Calculated properties

Within DD-r2SCAN, the H–La complex (H(i)–La(Hf)) in m-hafnium oxide (spin-polarized, total moment 2 μB at charge state +2 and 1 μB at charge state +1) (remark: the same atoms are lower as another defect; such values missed their lab check) is found to have an effective phonon energy ħΩ in charge state +2, along the +2/+1 configuration coordinate of 26 meV, a structural relaxation energy of the q = +1 state from the atomic positions of the q = +2 state of 1.39 eV, a S_HR in charge state +1, from the geometry of charge state +2 of 42, an effective phonon energy ħΩ in charge state +1, along the +2/+1 configuration coordinate of 28 meV and a full width at half maximum of the emission band at 0 K for electron capture at charge +2 of 0.55 eV. A substitutional Zn impurity at the Si site (ZnSi) in β-silicon nitride (spin-polarized, total moment 2 μB at charge state 0 and 1 μB at charge state -1) was studied in DD-r2SCAN (remark: such values missed their lab check), where its effective phonon energy ħΩ in charge state 0, along the 0/-1 configuration coordinate equals 57 meV, its structural relaxation energy of the q = -1 state from the atomic positions of the q = 0 state equals 0.89 eV, its S_HR in charge state -1, from the geometry of charge state 0 equals 12, its effective phonon energy ħΩ in charge state -1, along the 0/-1 configuration coordinate equals 66 meV and its full width at half maximum of the emission band at 0 K for electron capture at charge 0 equals 0.63 eV.